Simulation summary

| Compound | Symmetry | Method | Result |
|---|---|---|---|
| CaIn₂As₂ | R3̄m, no. 166 | the study of doping limits (r²SCAN, against HSE06's band edges) | p-type doping limit above the VBM -1.22 eV; depth of the n-type pinning level below the bottom of the conduction band -0.31 eV |
| K₂MgGeTe₄ | I4̄2m, no. 121 | the study of doping limits (r²SCAN+rVV10, against HSE06's band edges) | p-type doping limit above the VBM 0.23 eV; depth of the n-type pinning level below the bottom of the conduction band -0.27 eV; larger of the n-type and p-type doping limits 0.23 eV |
| Ca₂₆GeS₂₇ | Fm3̄m, no. 225 | the study of doping limits (r²SCAN, against HSE06's band edges) | p-type doping limit above the VBM 0.63 eV; depth of the n-type pinning level below the bottom of the conduction band 1.23 eV |
| germanium monosulfide | P2₁/m, no. 11 | the study of doping limits (r²SCAN+rVV10, against HSE06's band edges) | p-type doping limit above the VBM -0.57 eV; depth of the n-type pinning level below the bottom of the conduction band 0.63 eV |
| Hf2Pt2SnGe | R3m | the study of doping limits (r²SCAN+rVV10, against HSE06's band edges) | p-type doping limit above the VBM -0.76 eV; depth of the n-type pinning level below the bottom of the conduction band -0.18 eV |
| YZnAsO | R3̄m, no. 166 | the study of doping limits (r²SCAN, against HSE06's band edges) | p-type doping limit above the VBM -0.96 eV; depth of the n-type pinning level below the bottom of the conduction band 0.60 eV |
| LiSrSb | Pnma | the study of doping limits (r²SCAN+rVV10, against HSE06's band edges) | p-type doping limit above the VBM -0.99 eV; depth of the n-type pinning level below the bottom of the conduction band -0.41 eV |
| Ru2ZrGe | Fm-3m | the study of doping limits (r²SCAN, against HSE06's band edges) | p-type doping limit above the VBM -1.73 eV; depth of the n-type pinning level below the bottom of the conduction band 0.43 eV |
| dysprosium titanate | Fd3̄m, no. 227 | the study of doping limits (r²SCAN, against HSE06's band edges) | p-type doping limit above the VBM 1.56 eV; depth of the n-type pinning level below the bottom of the conduction band 0.61 eV |
| InGaSe2 | P63mc | the study of doping limits (r²SCAN+rVV10, against HSE06's band edges) | p-type doping limit above the VBM -0.38 eV; depth of the n-type pinning level below the bottom of the conduction band -0.51 eV |
| Cs₂PtSe₂ | Immm, no. 71 | the study of doping limits (r²SCAN+rVV10, against HSE06's band edges) | p-type doping limit above the VBM -2.26 eV; depth of the n-type pinning level below the bottom of the conduction band 0.29 eV; larger of the n-type and p-type doping limits 0.29 eV |
| ScAsS | Pnma, no. 62 | the study of doping limits (r²SCAN, against HSE06's band edges) | p-type doping limit above the VBM -0.52 eV; depth of the n-type pinning level below the bottom of the conduction band -0.39 eV |